1. AlMe2(OiPr) adsorbed on bare amorphous InGaZnO4, adsorbed without dissociation, 0.86/nm²: r2SCAN+rVV10 (remark: one small patch, and a learned potential made the glass) energy cost of deforming the surface to its adsorbed geometry 0.64 eV, adsorbate deformation energy 1.00 eV, interaction energy of the strained adsorbate and surface in the distortion/interaction analysis -5.03 eV, change in nonlocal dispersion energy on adsorption -0.48 eV
2. Q³ α-cristobalite SiO2(101) surface (4.9 SiOH nm⁻²), band of the antisymmetric deformation of CH3 bonded to C (mixed with the scissor of CH2 bonded to two C; 2 modes per cell) at the reacting site after the step O-H* + Si(nPr)Cl3 → O-Si(nPr)Cl2* + HCl, A_cell = 1.6 nm²: rev-vdW-DF2 (remark: not checked against measurements; the product may have lower forms) IR band intensity per simulation cell (electric field along the surface normal) 6.0 km/mol